Simulation summary

compound & system & functional & remark & ⁷¹Ga NMR quadrupolar coupling parameter C_Q [MHz] \\
\hline
amorphous InGaZnO4 of low density (4.75 g/cm³) & Ga atom (bonded to 4 O; 3.35 Å from the defect) at an O vacancy (charge 0; the missing O was bonded to 2 In and 1 Ga; nearest metals Ga at 1.4 Å, In at 1.7 Å, In at 2.3 Å, Ga at 3.3 Å and Zn at 3.8 Å) & HSE06 on r2SCAN geometries & such values missed their lab check; a learned potential made the glass & 13.3 \\